- SrAuZn2Si [I4mm, tetragonal]: r²SCAN plasma frequency 5.54 eV, square root of the mean-square Fermi velocity 8.99 ×10⁵ m/s, product of resistivity and mean free path 14.9 ×10⁻¹⁶ Ω m², lowest free-carrier plasma energy 4.90 eV, maximum plasma frequency 6.62 eV, electrical resistivity times electron mean free path (ρ·λ) for transport along the best axis 12.2 ×10⁻¹⁶ Ω m²
- CrAu8Al2 [C2/m, monoclinic]: r²SCAN plasma frequency 5.63 eV, square root of the mean-square Fermi velocity 8.39 ×10⁵ m/s, product of resistivity and mean free path 13.7 ×10⁻¹⁶ Ω m², lowest free-carrier plasma energy 5.17 eV, maximum plasma frequency 6.05 eV, electrical resistivity times electron mean free path (ρ·λ) for transport along the best axis 12.3 ×10⁻¹⁶ Ω m²
- MgAg6Sn2 [P4_2/mnm, tetragonal]: r²SCAN plasma frequency 5.53 eV, square root of the mean-square Fermi velocity 9.01 ×10⁵ m/s, product of resistivity and mean free path 15.0 ×10⁻¹⁶ Ω m², lowest free-carrier plasma energy 5.44 eV, maximum plasma frequency 5.70 eV, electrical resistivity times electron mean free path (ρ·λ) for transport along the best axis 14.6 ×10⁻¹⁶ Ω m²
- TiSnS2 [R-3m, rhombohedral]: r²SCAN plasma frequency 5.14 eV, square root of the mean-square Fermi velocity 6.11 ×10⁵ m/s, product of resistivity and mean free path 12.7 ×10⁻¹⁶ Ω m², lowest free-carrier plasma energy 3.55 eV, maximum plasma frequency 5.78 eV, electrical resistivity times electron mean free path (ρ·λ) for transport along the best axis 10.7 ×10⁻¹⁶ Ω m²
- La3Ir4Zn7 [C2/m, monoclinic]: r²SCAN plasma frequency 3.18 eV, square root of the mean-square Fermi velocity 4.03 ×10⁵ m/s, product of resistivity and mean free path 21.4 ×10⁻¹⁶ Ω m², lowest free-carrier plasma energy 2.32 eV, maximum plasma frequency 3.57 eV, electrical resistivity times electron mean free path (ρ·λ) for transport along the best axis 17.1 ×10⁻¹⁶ Ω m²
- SnGeSb2 [R-3m, rhombohedral]: r2SCAN+rVV10 plasma frequency 9.25 eV, square root of the mean-square Fermi velocity 13.8 ×10⁵ m/s, product of resistivity and mean free path 8.33 ×10⁻¹⁶ Ω m², lowest free-carrier plasma energy 9.21 eV, maximum plasma frequency 9.27 eV, electrical resistivity times electron mean free path (ρ·λ) for transport along the best axis 8.28 ×10⁻¹⁶ Ω m²
- CeRhC2 [P43]: r²SCAN plasma frequency 0.47 eV, square root of the mean-square Fermi velocity 0.84 ×10⁵ m/s, product of resistivity and mean free path 247 ×10⁻¹⁶ Ω m², lowest free-carrier plasma energy 0.45 eV, maximum plasma frequency 0.50 eV, electrical resistivity times electron mean free path (ρ·λ) for transport along the best axis 218 ×10⁻¹⁶ Ω m²
- La4MgIn12 [Im-3m, cubic]: r²SCAN plasma frequency 3.75 eV, square root of the mean-square Fermi velocity 4.92 ×10⁵ m/s, product of resistivity and mean free path 20.2 ×10⁻¹⁶ Ω m²
- BaPd2InSb [P4/nmm, tetragonal]: r²SCAN plasma frequency 4.18 eV, square root of the mean-square Fermi velocity 4.74 ×10⁵ m/s, product of resistivity and mean free path 14.9 ×10⁻¹⁶ Ω m², lowest free-carrier plasma energy 3.68 eV, maximum plasma frequency 4.41 eV, electrical resistivity times electron mean free path (ρ·λ) for transport along the best axis 13.2 ×10⁻¹⁶ Ω m²
- Sc4Ti2Sn3C3 [C2/c, monoclinic]: r²SCAN plasma frequency 3.19 eV, square root of the mean-square Fermi velocity 4.51 ×10⁵ m/s, product of resistivity and mean free path 24.5 ×10⁻¹⁶ Ω m², lowest free-carrier plasma energy 1.57 eV, maximum plasma frequency 3.78 eV, electrical resistivity times electron mean free path (ρ·λ) for transport along the best axis 18.0 ×10⁻¹⁶ Ω m²
- ScMg3Pt12 [P4/mmm]: r²SCAN plasma frequency 5.26 eV, square root of the mean-square Fermi velocity 4.38 ×10⁵ m/s, product of resistivity and mean free path 8.68 ×10⁻¹⁶ Ω m², lowest free-carrier plasma energy 4.50 eV, maximum plasma frequency 5.60 eV, electrical resistivity times electron mean free path (ρ·λ) for transport along the best axis 7.69 ×10⁻¹⁶ Ω m²
- Ba3Au2 [R-3, rhombohedral]: r²SCAN plasma frequency 1.65 eV, square root of the mean-square Fermi velocity 2.25 ×10⁵ m/s, product of resistivity and mean free path 43.6 ×10⁻¹⁶ Ω m², lowest free-carrier plasma energy 1.64 eV, maximum plasma frequency 1.66 eV, electrical resistivity times electron mean free path (ρ·λ) for transport along the best axis 42.5 ×10⁻¹⁶ Ω m²
- Cu8In3Sn [R3m]: r²SCAN plasma frequency 5.59 eV, square root of the mean-square Fermi velocity 9.59 ×10⁵ m/s, product of resistivity and mean free path 16.2 ×10⁻¹⁶ Ω m²
- MgPt2 [Pnma, orthorhombic]: r²SCAN plasma frequency 3.66 eV, square root of the mean-square Fermi velocity 4.27 ×10⁵ m/s, product of resistivity and mean free path 17.8 ×10⁻¹⁶ Ω m², lowest free-carrier plasma energy 3.53 eV, maximum plasma frequency 3.84 eV, electrical resistivity times electron mean free path (ρ·λ) for transport along the best axis 16.0 ×10⁻¹⁶ Ω m²
- MnNi2 [I4_1/amd, tetragonal]: r²SCAN plasma frequency 5.14 eV, square root of the mean-square Fermi velocity 4.81 ×10⁵ m/s, product of resistivity and mean free path 10.3 ×10⁻¹⁶ Ω m², lowest free-carrier plasma energy 4.82 eV, maximum plasma frequency 5.30 eV, electrical resistivity times electron mean free path (ρ·λ) for transport along the best axis 8.96 ×10⁻¹⁶ Ω m²
- HoAu2Si2 [I4/mmm, tetragonal]: r²SCAN plasma frequency 4.98 eV, square root of the mean-square Fermi velocity 8.39 ×10⁵ m/s, product of resistivity and mean free path 17.6 ×10⁻¹⁶ Ω m², lowest free-carrier plasma energy 4.78 eV, maximum plasma frequency 5.08 eV, electrical resistivity times electron mean free path (ρ·λ) for transport along the best axis 16.4 ×10⁻¹⁶ Ω m²